Task: estimate the rev-vdW-DF2 result for Hf2WS2Se4 [P3m1] (+1.2% uniaxial strain along [1-100]).
Answer: energy relative to the unstrained cell 1.058 meV/atom and uniaxial stress, positive in tension 1.387 GPa

Q: What does r2SCAN+D3(BJ) give for Zr2TiPtS8 [P2/m] (+2.4% uniaxial strain along [010])?
A: The energy relative to the unstrained cell is 5.226 meV/atom and the uniaxial stress, positive in tension is 3.401 GPa.

Task: estimate the PET-OMat-S (machine-learned potential) result for HgSb2SeSCl2 [Cm] (+2% biaxial strain in the (100) plane) (remark: doubtful: it relaxed to a cell whose proportions differ from the given one's by over 8%).
Answer: energy relative to the unstrained cell 1.904 meV/atom and mean in-plane stress, positive in tension 0.466 GPa

Q: What does MACE-MPA-0 (machine-learned potential) give for Fe2Pd3Ni3 [Pmmm] (-3% biaxial strain in the (001) plane, other dimensions held)?
A: The energy relative to the unstrained cell is 30.89 meV/atom and the mean in-plane stress, positive in tension is -13.91 GPa.

Task: estimate the GGA-PBEsol result for Cu2ZnCdGa2S6 [P1] (+2.4% biaxial strain in the (001) plane) (remark: doubtful: two programs disagree under PBEsol).
Answer: energy relative to the unstrained cell 10.48 meV/atom

Task: estimate the GGA-PBEsol result for V2TiSi2C5 [P3m1] (+1% biaxial strain in the (0001) plane, other dimensions held).
Answer: energy relative to the unstrained cell 3.273 meV/atom and mean in-plane stress, positive in tension 4.736 GPa

Task: estimate the rigid-ion Morse (force field) result for Ca2MnO3 [Immm] (+3.6% uniaxial strain along [010]).
Answer: energy relative to the unstrained cell 10.54 meV/atom and uniaxial stress, positive in tension 6.799 GPa

Task: estimate the PET-MAD-S 1.6 (machine-learned potential) result for AgH2OCl [Pmma] (-2% biaxial strain in the (001) plane).
Answer: energy relative to the unstrained cell 1.052 meV/atom and mean in-plane stress, positive in tension -0.582 GPa

Q: What does PET-MAD-S 1.6 (machine-learned potential) give for CaTcF6 [R-3] (-3% biaxial strain in the (0001) plane) (remark: doubtful: the cell's symmetry or starting geometry may have kept it from a lower structure)?
A: The energy relative to the unstrained cell is 3.598 meV/atom and the mean in-plane stress, positive in tension is -1.045 GPa.

Task: estimate the r²SCAN result for ordered Sn0.45Ge0.15Si0.4 [C2] (+2% uniaxial strain along [001]).
Answer: energy relative to the unstrained cell 2.637 meV/atom and uniaxial stress, positive in tension 1.623 GPa

Task: estimate the r²SCAN result for ordered In0.8Al0.2N [Cm] (-0.5% biaxial strain in the (001) plane).
Answer: energy relative to the unstrained cell 0.548 meV/atom and mean in-plane stress, positive in tension -1.072 GPa

Q: What does GGA-PBEsol give for NbP2 [C2/m] (-1% biaxial strain in the (010) plane)?
A: The energy relative to the unstrained cell is 4.156 meV/atom and the mean in-plane stress, positive in tension is -4.314 GPa.

Q: What does MACE-MPA-0 (machine-learned potential) give for 4H-Ge (+3% shear strain between [0001] and [11-20])?
A: The energy relative to the unstrained cell is 2.615 meV/atom and the shear stress is 1.180 GPa.

Task: estimate the GGA-PBEsol result for 2H-CuAlO2 (+1% biaxial strain in the (10-10) plane).
Answer: energy relative to the unstrained cell 2.551 meV/atom and mean in-plane stress, positive in tension 4.627 GPa

Task: estimate the BEEF-vdW result for BaCuO2 [Cmmm] (+0.8% uniaxial strain along [010]).
Answer: energy relative to the unstrained cell 0.567 meV/atom and uniaxial stress, positive in tension 1.547 GPa

Q: What does SG4 give for InGaPSb [P222_1] (+2% biaxial strain in the (001) plane)?
A: The energy relative to the unstrained cell is 5.252 meV/atom and the mean in-plane stress, positive in tension is 1.582 GPa.